Relaxed structures from a DFT study of Ar at the coincidence interface of Cu(111) with Ru(0001)

They can include metastable forms and reference structures, such as a clean host or a free molecule. Learned potentials proposed many of the starting structures, and made any amorphous part.

A periodic cell (ArCu90Ru48), relaxed in r2SCAN with the first 25 atoms held:
139
Lattice="8.8487 2.1895 0 -6.3205 6.5684 0 0 0 23.3596" pbc="T T T"
Ru 1.865 1.82 19.224
Ru -0.64 2.51 19.224
Ru 6.286 2.876 19.211
Ru 3.736 3.631 19.201
Ru 1.248 4.398 19.211
Ru -1.245 5.075 19.206
Ru 5.706 5.415 19.201
Ru -3.764 5.81 19.211
Ru 3.176 6.228 19.201
Ru -6.305 6.564 19.224
Ru 0.625 6.946 19.206
Ru -1.931 7.631 19.206
Cu 0.414 1.442 21.442
Cu 3.009 1.428 21.478
Cu 5.542 1.465 21.459
Cu 1.751 3.516 21.503
Cu -0.872 3.696 21.478
Cu 6.797 3.752 21.503
Cu 0.398 5.747 21.459
Cu -4.779 5.815 21.503
Cu -2.171 5.871 21.459
Cu 1.633 7.959 21.478
Cu 4.341 3.645 21.597
Cu -3.459 3.742 21.597
Cu 2.886 5.696 21.597
Cu 1.69 0.741 0.163
Cu -2.114 2.93 0.212
Cu 0.399 2.9 0.165
Cu 2.969 2.904 0.206
Cu 5.534 2.9 0.217
Cu 8.025 2.896 0.164
Cu -3.389 5.148 0.22
Cu -0.872 5.107 0.185
Cu 1.647 5.057 0.225
Cu -2.084 7.307 0.181
Cu 0.427 7.26 0.18
Cu 2.935 7.27 0.209
Cu 4.212 5.098 0.263
Cu -0.839 2.176 2.239
Cu 1.686 2.189 2.235
Cu 4.239 2.193 2.243
Cu 6.77 2.171 2.242
Cu -5.879 6.565 2.232
Cu -3.357 6.584 2.244
Cu -0.833 6.562 2.243
Cu -2.111 4.379 2.26
Cu 0.404 4.36 2.254
Cu 2.946 4.36 2.264
Cu 5.484 4.373 2.265
Cu 1.691 6.549 2.251
Cu 4.221 6.569 2.269
Cu 0.439 1.462 4.29
Cu 2.989 1.481 4.271
Cu 5.506 1.46 4.295
Cu -0.838 3.641 4.315
Cu 1.686 3.642 4.312
Cu -3.359 3.65 4.325
Cu 4.226 3.651 4.319
Cu 6.742 3.655 4.278
Cu -4.604 5.846 4.294
Cu -2.087 5.841 4.306
Cu 0.433 5.83 4.302
Cu 2.964 5.811 4.285
Cu 1.713 8.023 4.284
Cu 1.77 0.772 6.281
Cu 7.983 2.948 6.28
Cu 2.993 7.246 6.273
Cu -2.067 7.313 6.345
Cu 0.468 7.311 6.347
Cu -2.094 2.915 6.378
Cu 0.433 2.911 6.389
Cu 2.962 2.942 6.372
Cu 5.487 2.925 6.359
Cu -3.344 5.116 6.379
Cu -0.818 5.107 6.355
Cu 1.706 5.102 6.359
Cu 4.239 5.107 6.389
Cu 4.174 2.222 8.419
Cu 6.646 2.2 8.428
Cu -2.057 4.38 8.432
Cu 0.449 4.388 8.442
Cu 1.718 6.501 8.394
Cu -3.185 6.569 8.434
Cu -0.753 6.576 8.379
Cu -0.878 2.28 8.481
Cu 1.745 2.329 8.481
Cu 5.501 4.344 8.469
Cu 2.998 4.435 8.481
Cu 4.354 6.476 8.486
Ar -5.838 6.567 8.554
Cu 5.365 1.481 10.43
Cu -1.91 5.763 10.446
Cu 0.553 5.957 10.444
Cu 2.926 1.373 10.514
Cu -0.665 3.684 10.547
Cu -3.251 3.601 10.588
Cu 1.77 3.706 10.576
Cu 4.174 3.65 10.577
Cu 6.715 3.699 10.554
Cu 3.025 5.95 10.59
Cu 0.444 1.53 10.7
Cu -4.371 5.733 10.683
Cu 1.513 8.149 10.667
Ru 1.465 0.371 12.833
Ru 3.393 2.192 12.836
Ru 0.827 2.894 12.848
Ru 7.811 3.241 12.826
Ru -1.715 3.623 12.835
Ru 5.293 4.002 12.837
Ru 2.735 4.693 12.839
Ru 0.179 5.41 12.834
Ru -2.354 6.212 12.841
Ru -0.389 7.996 12.849
Ru 4.609 6.539 12.861
Ru 2.119 7.229 12.854
Ru 6.315 2.896 14.945
Ru 1.259 4.357 14.944
Ru -1.28 5.084 14.923
Ru 0.63 6.901 14.932
Ru -1.9 7.646 14.923
Ru 1.895 1.806 14.953
Ru -0.643 2.53 14.955
Ru 3.789 3.632 14.962
Ru 5.678 5.444 14.968
Ru -3.8 5.813 14.953
Ru 3.162 6.172 14.98
Ru 2.526 8.73 14.954
Ru 3.365 2.166 17.102
Ru 0.833 2.903 17.104
Ru 7.786 3.257 17.103
Ru -1.688 3.628 17.103
Ru 5.257 3.983 17.121
Ru 2.727 4.728 17.119
Ru 0.198 5.457 17.081
Ru -2.315 6.184 17.083
Ru 4.639 6.548 17.125
Ru -4.845 6.913 17.106
Ru 2.098 7.279 17.104
Ru -0.43 7.999 17.083

A periodic cell (ArCu90Ru48), relaxed in r2SCAN with the first 25 atoms held:
139
Lattice="8.8487 2.1895 0 -6.3205 6.5684 0 0 0 23.3596" pbc="T T T"
Ru 1.865 1.82 19.224
Ru -0.64 2.51 19.224
Ru 6.286 2.876 19.211
Ru 3.736 3.631 19.201
Ru 1.248 4.398 19.211
Ru -1.245 5.075 19.206
Ru 5.706 5.415 19.201
Ru -3.764 5.81 19.211
Ru 3.176 6.228 19.201
Ru -6.305 6.564 19.224
Ru 0.625 6.946 19.206
Ru -1.931 7.631 19.206
Cu 0.414 1.442 21.442
Cu 3.009 1.428 21.478
Cu 5.542 1.465 21.459
Cu 1.751 3.516 21.503
Cu -0.872 3.696 21.478
Cu 6.797 3.752 21.503
Cu 0.398 5.747 21.459
Cu -4.779 5.815 21.503
Cu -2.171 5.871 21.459
Cu 1.633 7.959 21.478
Cu 4.341 3.645 21.597
Cu -3.459 3.742 21.597
Cu 2.886 5.696 21.597
Cu 1.686 0.755 0.159
Cu -2.115 2.94 0.21
Cu 0.398 2.912 0.165
Cu 2.969 2.917 0.211
Cu 5.531 2.911 0.228
Cu 8.022 2.905 0.168
Cu -0.871 5.12 0.179
Cu 1.65 5.069 0.225
Cu -3.387 5.162 0.215
Cu -2.085 7.321 0.181
Cu 0.427 7.27 0.182
Cu 2.935 7.28 0.207
Cu 4.215 5.108 0.27
Cu -0.844 2.193 2.24
Cu 1.681 2.213 2.235
Cu -2.11 4.4 2.25
Cu 0.404 4.385 2.245
Cu -5.883 6.578 2.231
Cu -3.369 6.613 2.236
Cu -0.835 6.587 2.239
Cu 4.229 2.212 2.259
Cu 6.768 2.188 2.256
Cu 2.951 4.387 2.273
Cu 5.494 4.387 2.28
Cu 1.695 6.571 2.253
Cu 4.231 6.595 2.264
Cu 0.432 1.464 4.274
Cu 2.956 1.506 4.301
Cu 5.495 1.49 4.307
Cu -3.346 3.673 4.321
Cu -0.839 3.668 4.294
Cu 1.692 3.681 4.298
Cu 4.232 3.678 4.328
Cu 6.762 3.662 4.322
Cu -4.615 5.874 4.308
Cu -2.116 5.887 4.264
Cu 0.434 5.872 4.289
Cu 2.995 5.88 4.288
Cu 1.711 8.049 4.312
Cu 0.434 2.898 6.287
Cu -0.882 5.182 6.263
Cu 1.763 5.197 6.275
Cu -2.102 7.359 6.34
Cu 1.714 0.771 6.365
Cu -2.073 2.944 6.386
Cu 8.036 2.945 6.386
Cu 2.948 2.983 6.375
Cu 5.498 2.957 6.378
Cu -3.354 5.146 6.359
Cu 4.252 5.151 6.384
Cu 0.453 7.341 6.369
Cu 2.993 7.351 6.382
Cu 4.183 2.298 8.419
Cu -2.182 4.386 8.421
Cu -3.328 6.574 8.421
Cu -0.883 6.762 8.391
Cu -0.854 2.134 8.484
Cu 1.761 2.155 8.456
Cu 6.744 2.246 8.454
Cu 5.522 4.416 8.471
Ar 0.467 4.49 8.521
Cu 3.079 4.477 8.468
Cu 4.233 6.62 8.473
Cu -5.817 6.657 8.478
Cu 1.788 6.785 8.473
Cu 5.367 1.645 10.447
Cu -1.972 5.848 10.422
Cu 2.935 1.374 10.508
Cu 1.718 8.285 10.549
Cu 0.479 1.541 10.59
Cu -3.257 3.706 10.576
Cu 4.199 3.757 10.564
Cu 6.736 3.786 10.571
Cu -4.564 5.815 10.554
Cu 2.973 5.958 10.591
Cu 0.488 6.278 10.618
Cu 1.848 3.647 10.673
Cu -0.686 3.725 10.669
Ru 3.395 2.185 12.831
Ru 0.817 2.873 12.839
Ru 7.816 3.241 12.823
Ru 5.293 3.989 12.837
Ru 2.743 4.695 12.848
Ru -2.346 6.196 12.846
Ru 4.602 6.551 12.837
Ru -4.856 6.924 12.819
Ru 2.102 7.233 12.826
Ru -0.389 7.983 12.848
Ru -1.733 3.613 12.872
Ru 0.179 5.379 12.858
Ru 1.894 1.798 14.947
Ru 6.315 2.886 14.938
Ru -1.28 5.079 14.94
Ru -3.802 5.811 14.943
Ru 0.633 6.899 14.936
Ru -1.901 7.641 14.918
Ru 2.527 8.723 14.946
Ru -0.645 2.52 14.96
Ru 3.787 3.628 14.964
Ru 1.263 4.347 14.957
Ru 5.669 5.441 14.965
Ru 3.157 6.174 14.97
Ru 3.364 2.163 17.104
Ru 0.834 2.899 17.104
Ru 7.786 3.252 17.102
Ru -1.691 3.624 17.103
Ru 5.257 3.98 17.12
Ru 2.729 4.728 17.12
Ru 0.199 5.456 17.083
Ru -2.318 6.183 17.083
Ru 4.637 6.547 17.121
Ru -4.847 6.911 17.104
Ru 2.098 7.277 17.104
Ru -0.432 7.996 17.082

A periodic cell (ArCu90Ru48), relaxed in r2SCAN with the first 25 atoms held:
139
Lattice="8.8487 2.1895 0 -6.3205 6.5684 0 0 0 23.3596" pbc="T T T"
Ru 1.865 1.82 19.224
Ru -0.64 2.51 19.224
Ru 6.286 2.876 19.211
Ru 3.736 3.631 19.201
Ru 1.248 4.398 19.211
Ru -1.245 5.075 19.206
Ru 5.706 5.415 19.201
Ru -3.764 5.81 19.211
Ru 3.176 6.228 19.201
Ru -6.305 6.564 19.224
Ru 0.625 6.946 19.206
Ru -1.931 7.631 19.206
Cu 0.414 1.442 21.442
Cu 3.009 1.428 21.478
Cu 5.542 1.465 21.459
Cu 1.751 3.516 21.503
Cu -0.872 3.696 21.478
Cu 6.797 3.752 21.503
Cu 0.398 5.747 21.459
Cu -4.779 5.815 21.503
Cu -2.171 5.871 21.459
Cu 1.633 7.959 21.478
Cu 4.341 3.645 21.597
Cu -3.459 3.742 21.597
Cu 2.886 5.696 21.597
Cu 1.688 0.741 0.16
Cu -2.12 2.925 0.212
Cu 0.394 2.898 0.16
Cu 2.968 2.906 0.212
Cu 5.529 2.896 0.223
Cu 8.021 2.889 0.161
Cu -3.394 5.148 0.222
Cu -0.877 5.104 0.179
Cu 1.646 5.053 0.223
Cu -2.088 7.307 0.179
Cu 0.425 7.254 0.18
Cu 2.935 7.266 0.212
Cu 4.21 5.096 0.276
Cu -0.848 2.157 2.23
Cu 1.671 2.193 2.23
Cu 6.765 2.16 2.243
Cu 0.396 4.356 2.244
Cu -5.877 6.562 2.229
Cu -3.365 6.584 2.244
Cu -0.841 6.555 2.235
Cu 4.226 2.188 2.253
Cu -2.121 4.37 2.252
Cu 2.94 4.366 2.284
Cu 5.484 4.358 2.282
Cu 1.691 6.542 2.252
Cu 4.219 6.565 2.283
Cu 0.429 1.45 4.303
Cu 2.928 1.483 4.267
Cu 5.488 1.453 4.285
Cu -3.364 3.63 4.331
Cu -0.849 3.598 4.27
Cu 4.214 3.644 4.332
Cu 6.749 3.618 4.317
Cu 1.675 3.65 4.318
Cu -4.609 5.839 4.316
Cu -2.103 5.828 4.284
Cu 0.432 5.826 4.286
Cu 2.964 5.833 4.333
Cu 1.738 8.028 4.269
Cu -0.831 5.012 6.249
Cu -2.172 7.336 6.247
Cu 0.513 7.337 6.248
Cu 1.688 0.733 6.374
Cu -2.101 2.876 6.381
Cu 0.43 2.898 6.377
Cu 2.933 2.937 6.379
Cu 5.477 2.9 6.384
Cu 8.033 2.917 6.377
Cu -3.341 5.094 6.382
Cu 1.694 5.12 6.385
Cu 4.226 5.101 6.397
Cu 2.998 7.303 6.381
Cu 4.112 2.29 8.449
Cu 6.8 2.304 8.444
Cu 0.518 4.28 8.446
Cu -3.477 6.536 8.438
Ar -0.824 6.563 8.386
Cu -0.799 2.19 8.487
Cu 1.692 2.157 8.482
Cu -2.122 4.22 8.452
Cu 5.45 4.333 8.477
Cu 2.948 4.432 8.477
Cu 4.287 6.544 8.476
Cu -5.9 6.585 8.484
Cu 1.851 6.614 8.457
Cu 2.908 1.325 10.527
Cu 5.353 1.562 10.535
Cu -0.685 3.662 10.54
Cu -2.081 5.674 10.539
Cu 1.626 8.146 10.538
Cu 0.438 1.455 10.602
Cu -3.312 3.582 10.584
Cu 1.75 3.667 10.561
Cu 4.141 3.652 10.582
Cu 6.707 3.687 10.559
Cu -4.613 5.774 10.557
Cu 0.597 5.925 10.552
Cu 3.013 5.905 10.589
Ru 1.469 0.363 12.818
Ru 3.397 2.19 12.831
Ru 0.824 2.879 12.819
Ru 7.817 3.248 12.817
Ru -1.721 3.632 12.832
Ru 5.295 4 12.836
Ru 2.734 4.689 12.836
Ru 4.607 6.559 12.836
Ru 2.109 7.234 12.832
Ru 0.173 5.402 12.873
Ru -2.344 6.224 12.875
Ru -0.372 7.992 12.872
Ru 1.894 1.807 14.943
Ru -0.642 2.529 14.943
Ru 6.319 2.901 14.945
Ru 1.264 4.35 14.95
Ru -1.281 5.08 14.941
Ru 0.638 6.902 14.941
Ru -1.898 7.652 14.938
Ru 2.528 8.73 14.945
Ru 3.788 3.634 14.961
Ru 5.675 5.447 14.962
Ru -3.804 5.814 14.95
Ru 3.162 6.175 14.965
Ru 3.363 2.168 17.102
Ru 0.833 2.902 17.102
Ru 7.788 3.257 17.102
Ru -1.689 3.625 17.101
Ru 5.257 3.984 17.121
Ru 2.728 4.731 17.121
Ru 0.2 5.457 17.084
Ru -2.317 6.185 17.085
Ru 4.639 6.547 17.122
Ru -4.845 6.915 17.103
Ru 2.101 7.28 17.102
Ru -0.429 8.001 17.085

A periodic cell (ArCu91Ru48), relaxed in r2SCAN with the first 25 atoms held:
140
Lattice="8.8487 2.1895 0 -6.3205 6.5684 0 0 0 23.3596" pbc="T T T"
Ru 1.865 1.82 19.224
Ru -0.64 2.51 19.224
Ru 6.286 2.876 19.211
Ru 3.736 3.631 19.201
Ru 1.248 4.398 19.211
Ru -1.245 5.075 19.206
Ru 5.706 5.415 19.201
Ru -3.764 5.81 19.211
Ru 3.176 6.228 19.201
Ru -6.305 6.564 19.224
Ru 0.625 6.946 19.206
Ru -1.931 7.631 19.206
Cu 0.414 1.442 21.442
Cu 3.009 1.428 21.478
Cu 5.542 1.465 21.459
Cu 1.751 3.516 21.503
Cu -0.872 3.696 21.478
Cu 6.797 3.752 21.503
Cu 0.398 5.747 21.459
Cu -4.779 5.815 21.503
Cu -2.171 5.871 21.459
Cu 1.633 7.959 21.478
Cu 4.341 3.645 21.597
Cu -3.459 3.742 21.597
Cu 2.886 5.696 21.597
Cu 1.688 0.753 0.16
Cu -2.116 2.941 0.209
Cu 0.396 2.912 0.163
Cu 2.969 2.919 0.205
Cu 5.532 2.912 0.217
Cu 8.023 2.905 0.161
Cu -0.877 5.118 0.181
Cu 1.642 5.068 0.223
Cu -3.393 5.16 0.223
Cu -2.088 7.319 0.177
Cu 0.423 7.269 0.179
Cu 2.932 7.279 0.209
Cu 4.21 5.11 0.266
Cu -0.843 2.195 2.233
Cu 1.686 2.215 2.225
Cu 4.231 2.217 2.24
Cu 6.768 2.194 2.236
Cu 0.394 4.381 2.247
Cu -5.88 6.585 2.226
Cu -3.361 6.608 2.244
Cu -0.841 6.583 2.236
Cu 1.686 6.57 2.249
Cu -2.119 4.398 2.26
Cu 2.939 4.394 2.268
Cu 5.486 4.393 2.268
Cu 4.216 6.589 2.276
Cu 0.445 1.494 4.271
Cu 2.971 1.508 4.28
Cu 5.498 1.492 4.274
Cu -3.37 3.676 4.332
Cu -0.852 3.664 4.31
Cu 1.675 3.677 4.296
Cu 4.207 3.694 4.3
Cu 6.751 3.679 4.293
Cu -4.61 5.877 4.295
Cu -2.095 5.867 4.302
Cu 0.421 5.855 4.292
Cu 2.951 5.869 4.32
Cu 1.709 8.055 4.275
Cu 1.732 0.795 6.325
Cu 2.941 2.977 6.348
Cu 5.441 2.991 6.299
Cu 8.063 2.981 6.286
Cu 0.454 7.32 6.308
Cu -2.075 7.351 6.317
Cu 2.999 7.361 6.331
Cu -2.116 2.95 6.397
Cu 0.413 2.971 6.364
Cu -0.829 5.123 6.359
Cu 1.685 5.127 6.356
Cu -3.343 5.153 6.378
Cu 4.21 5.172 6.403
Cu 6.743 2.321 8.152
Cu -0.833 6.589 8.336
Cu 1.828 6.596 8.314
Cu -0.85 2.217 8.432
Cu 4.194 2.213 8.38
Cu 1.631 2.276 8.39
Cu 2.962 4.407 8.446
Cu -5.834 6.638 8.361
Cu -3.313 6.656 8.384
Cu -2.062 4.427 8.461
Cu 5.445 4.424 8.498
Cu 0.448 4.47 8.518
Cu 4.301 6.659 8.495
Ar 0.543 7.926 10.367
Cu 2.405 1.374 10.465
Cu 6.725 3.675 10.54
Cu 3.105 7.634 10.548
Cu 0.2 1.141 10.585
Cu -0.393 3.295 10.574
Cu 4.339 3.265 10.551
Cu -2.887 3.542 10.605
Cu 1.971 3.56 10.566
Cu -1.13 5.365 10.587
Cu 3.671 5.445 10.555
Cu -3.487 5.704 10.605
Cu 1.307 5.689 10.595
Cu -1.768 7.52 10.633
Ru 3.385 2.166 12.791
Ru 0.856 2.858 12.823
Ru 5.297 3.999 12.81
Ru 2.739 4.703 12.829
Ru -2.296 6.177 12.844
Ru 4.63 6.533 12.807
Ru -4.855 6.874 12.77
Ru -1.029 1.076 12.878
Ru -1.657 3.629 12.853
Ru 0.214 5.432 12.864
Ru 2.115 7.235 12.89
Ru -0.417 8.005 12.911
Ru 1.896 1.787 14.944
Ru 3.79 3.621 14.934
Ru 3.162 6.173 14.947
Ru -1.909 7.64 14.932
Ru -0.633 2.523 14.964
Ru 6.315 2.905 14.959
Ru 1.265 4.34 14.95
Ru -1.274 5.076 14.954
Ru 5.681 5.446 14.954
Ru -3.799 5.81 14.951
Ru 0.632 6.897 14.96
Ru 2.534 8.727 14.963
Ru 3.362 2.165 17.103
Ru 0.838 2.896 17.105
Ru 7.787 3.253 17.113
Ru -1.689 3.621 17.107
Ru 5.253 3.984 17.118
Ru 2.732 4.726 17.109
Ru 0.202 5.453 17.087
Ru -2.317 6.181 17.087
Ru 4.639 6.544 17.116
Ru -4.843 6.909 17.109
Ru 2.101 7.276 17.112
Ru -0.434 8.001 17.088

A slab (ArCu91Ru48), relaxed in r2SCAN with the first 25 atoms held:
140
Lattice="8.8487 2.1895 0 -6.3205 6.5684 0 0 0 34.05" pbc="T T F"
Ru 1.866 1.82 12.896
Ru -0.639 2.51 12.896
Ru 6.286 2.876 12.884
Ru 3.737 3.631 12.874
Ru 1.248 4.398 12.884
Ru -1.245 5.075 12.879
Ru 5.706 5.415 12.874
Ru -3.764 5.81 12.884
Ru 3.176 6.228 12.874
Ru -6.305 6.564 12.896
Ru 0.625 6.947 12.879
Ru -1.93 7.631 12.879
Cu 0.414 1.442 15.114
Cu 5.542 1.466 15.132
Cu 0.399 5.747 15.132
Cu -2.17 5.871 15.132
Cu 3.009 1.429 15.15
Cu 1.751 3.516 15.176
Cu -0.872 3.696 15.15
Cu 6.798 3.752 15.176
Cu -4.779 5.815 15.176
Cu 1.633 7.959 15.15
Cu 4.342 3.646 15.269
Cu -3.458 3.742 15.269
Cu 2.887 5.697 15.269
Ru 3.356 2.174 6.508
Ru 0.827 2.9 6.508
Ru 7.784 3.263 6.508
Ru -1.699 3.627 6.508
Ru 5.254 3.995 6.511
Ru 2.727 4.726 6.511
Ru 0.198 5.454 6.505
Ru -2.33 6.186 6.505
Ru 4.624 6.549 6.511
Ru -4.857 6.917 6.508
Ru 2.098 7.28 6.508
Ru -0.433 8.009 6.505
Ru 1.884 1.807 8.613
Ru -0.643 2.535 8.613
Ru 6.309 2.902 8.607
Ru 3.78 3.632 8.605
Ru 1.255 4.361 8.606
Ru -1.275 5.088 8.6
Ru 5.677 5.453 8.605
Ru -3.803 5.819 8.606
Ru 3.152 6.186 8.604
Ru 0.624 6.916 8.599
Ru -1.909 7.646 8.6
Ru 2.519 8.74 8.612
Ru 3.361 2.171 10.775
Ru 0.833 2.907 10.78
Ru 7.784 3.262 10.781
Ru -1.691 3.63 10.775
Ru 5.254 3.99 10.788
Ru 2.728 4.734 10.787
Ru 0.201 5.462 10.753
Ru -2.319 6.185 10.753
Ru 4.636 6.55 10.787
Ru -4.848 6.915 10.78
Ru 2.1 7.283 10.775
Ru -0.433 8.005 10.754
Cu 1.682 0.73 17.213
Cu 0.393 2.89 17.213
Cu 8.016 2.883 17.213
Cu -0.877 5.096 17.229
Cu 0.42 7.249 17.229
Cu -2.094 7.296 17.229
Cu -2.122 2.917 17.258
Cu 2.962 2.895 17.258
Cu 5.521 2.888 17.27
Cu 1.644 5.048 17.27
Cu -3.395 5.136 17.271
Cu 4.206 5.087 17.314
Cu 2.929 7.261 17.258
Cu -0.855 2.155 19.299
Cu 1.67 2.171 19.299
Cu 4.214 2.169 19.316
Cu 6.751 2.151 19.31
Cu 0.392 4.345 19.309
Cu 5.475 4.349 19.333
Cu -2.125 4.359 19.316
Cu 2.933 4.351 19.332
Cu -5.899 6.545 19.299
Cu -0.852 6.543 19.304
Cu 1.676 6.533 19.315
Cu -3.377 6.565 19.31
Cu 4.205 6.551 19.333
Cu 0.409 1.428 21.369
Cu 2.936 1.435 21.375
Cu 5.468 1.428 21.375
Cu -3.383 3.618 21.387
Cu -0.86 3.613 21.375
Cu 1.667 3.617 21.378
Cu 4.201 3.618 21.387
Cu 6.733 3.613 21.379
Cu -4.644 5.813 21.379
Cu -2.12 5.811 21.375
Cu 0.407 5.806 21.375
Cu 2.937 5.808 21.387
Cu 1.679 7.995 21.375
Cu 1.67 0.7 23.44
Cu -2.122 2.885 23.444
Cu 0.404 2.886 23.44
Cu 2.933 2.888 23.444
Cu 5.463 2.886 23.444
Cu 7.992 2.886 23.44
Cu -3.386 5.078 23.443
Cu -0.859 5.076 23.439
Cu 1.668 5.076 23.442
Cu 4.198 5.077 23.448
Cu -2.122 7.268 23.439
Cu 0.407 7.266 23.439
Cu 2.935 7.267 23.444
Cu -0.861 2.149 25.5
Cu 4.195 2.15 25.499
Cu 6.724 2.149 25.499
Cu 1.667 2.15 25.499
Cu -2.125 4.339 25.5
Cu 0.403 4.339 25.498
Cu 2.93 4.34 25.501
Cu 5.46 4.338 25.503
Cu -5.916 6.529 25.499
Cu -3.389 6.53 25.498
Cu -0.861 6.528 25.496
Cu 1.667 6.529 25.499
Cu 4.196 6.529 25.502
Cu 0.404 1.417 27.541
Cu 2.931 1.417 27.541
Cu 5.46 1.416 27.54
Cu -3.389 3.607 27.543
Cu -0.861 3.607 27.541
Cu 1.667 3.607 27.542
Cu 4.195 3.606 27.542
Cu 6.724 3.606 27.543
Cu -4.653 5.796 27.542
Cu -2.125 5.796 27.54
Cu 0.403 5.796 27.54
Cu 2.931 5.796 27.543
Cu 1.668 7.985 27.541
Ar 6.751 3.703 31.168

A slab (ArCu91Ru48), relaxed in r2SCAN with the first 25 atoms held:
140
Lattice="8.8487 2.1895 0 -6.3205 6.5684 0 0 0 34.05" pbc="T T F"
Ru 1.866 1.82 12.896
Ru -0.639 2.51 12.896
Ru 6.286 2.876 12.884
Ru 3.737 3.631 12.874
Ru 1.248 4.398 12.884
Ru -1.245 5.075 12.879
Ru 5.706 5.415 12.874
Ru -3.764 5.81 12.884
Ru 3.176 6.228 12.874
Ru -6.305 6.564 12.896
Ru 0.625 6.947 12.879
Ru -1.93 7.631 12.879
Cu 0.414 1.442 15.114
Cu 5.542 1.466 15.132
Cu 0.399 5.747 15.132
Cu -2.17 5.871 15.132
Cu 3.009 1.429 15.15
Cu 1.751 3.516 15.176
Cu -0.872 3.696 15.15
Cu 6.798 3.752 15.176
Cu -4.779 5.815 15.176
Cu 1.633 7.959 15.15
Cu 4.342 3.646 15.269
Cu -3.458 3.742 15.269
Cu 2.887 5.697 15.269
Ru 3.357 2.174 6.508
Ru 0.828 2.9 6.508
Ru 7.785 3.263 6.508
Ru -1.699 3.627 6.508
Ru 5.254 3.995 6.511
Ru 2.727 4.726 6.511
Ru 0.198 5.454 6.505
Ru -2.33 6.186 6.505
Ru 4.625 6.55 6.511
Ru -4.856 6.918 6.508
Ru 2.098 7.28 6.508
Ru -0.433 8.01 6.505
Ru 1.885 1.808 8.613
Ru -0.643 2.535 8.613
Ru 6.309 2.902 8.607
Ru 3.78 3.633 8.605
Ru 1.255 4.361 8.606
Ru -1.275 5.088 8.6
Ru 5.677 5.453 8.605
Ru -3.803 5.819 8.606
Ru 3.152 6.186 8.604
Ru 0.624 6.917 8.599
Ru -1.909 7.647 8.6
Ru 2.519 8.741 8.612
Ru 3.361 2.171 10.775
Ru 0.833 2.907 10.78
Ru 7.784 3.262 10.781
Ru -1.691 3.63 10.775
Ru 5.255 3.99 10.788
Ru 2.728 4.734 10.787
Ru 0.201 5.462 10.753
Ru -2.319 6.185 10.753
Ru 4.636 6.55 10.787
Ru -4.848 6.915 10.78
Ru 2.1 7.283 10.775
Ru -0.432 8.005 10.754
Cu 1.682 0.729 17.213
Cu 0.393 2.889 17.213
Cu 8.016 2.883 17.213
Cu -0.877 5.095 17.23
Cu 0.42 7.249 17.229
Cu -2.094 7.295 17.229
Cu -2.122 2.916 17.258
Cu 2.962 2.894 17.258
Cu 5.521 2.887 17.27
Cu 1.644 5.047 17.27
Cu -3.395 5.136 17.271
Cu 4.206 5.087 17.314
Cu 2.929 7.26 17.258
Cu 6.75 2.15 19.31
Cu -0.855 2.154 19.299
Cu 1.67 2.17 19.299
Cu 4.214 2.168 19.315
Cu 0.392 4.344 19.309
Cu 2.933 4.349 19.332
Cu 5.475 4.347 19.333
Cu -2.125 4.357 19.316
Cu -5.899 6.544 19.299
Cu -0.852 6.542 19.304
Cu 1.676 6.532 19.315
Cu 4.205 6.55 19.333
Cu -3.378 6.564 19.31
Cu 0.409 1.426 21.369
Cu 2.936 1.433 21.375
Cu 5.468 1.426 21.375
Cu -3.383 3.616 21.387
Cu -0.861 3.612 21.375
Cu 1.667 3.616 21.378
Cu 4.201 3.616 21.387
Cu 6.733 3.611 21.379
Cu -4.645 5.811 21.379
Cu -2.12 5.809 21.375
Cu 0.406 5.804 21.375
Cu 2.937 5.806 21.387
Cu 1.679 7.993 21.375
Cu 1.67 0.697 23.44
Cu -2.122 2.883 23.444
Cu 0.404 2.883 23.439
Cu 2.933 2.886 23.444
Cu 5.463 2.884 23.443
Cu 7.992 2.883 23.44
Cu -3.386 5.076 23.443
Cu -0.86 5.073 23.439
Cu 1.668 5.074 23.443
Cu 4.198 5.074 23.448
Cu -2.122 7.265 23.439
Cu 0.407 7.263 23.439
Cu 2.935 7.265 23.444
Cu -0.861 2.146 25.499
Cu 1.666 2.147 25.498
Cu 4.195 2.147 25.5
Cu 6.724 2.147 25.499
Cu -2.125 4.336 25.499
Cu 0.402 4.335 25.498
Cu 2.93 4.337 25.501
Cu 5.459 4.336 25.502
Cu -5.917 6.526 25.499
Cu -3.389 6.527 25.498
Cu -0.861 6.526 25.497
Cu 1.667 6.526 25.499
Cu 4.196 6.526 25.502
Cu 0.403 1.414 27.541
Cu 2.93 1.414 27.54
Cu 5.46 1.413 27.54
Cu -3.389 3.603 27.543
Cu -0.861 3.603 27.541
Cu 1.666 3.603 27.542
Cu 4.195 3.604 27.542
Cu 6.724 3.604 27.542
Cu -4.653 5.793 27.542
Cu -2.125 5.792 27.54
Cu 0.403 5.792 27.54
Cu 2.931 5.793 27.543
Cu 1.668 7.982 27.541
Ar 5.361 1.578 31.157
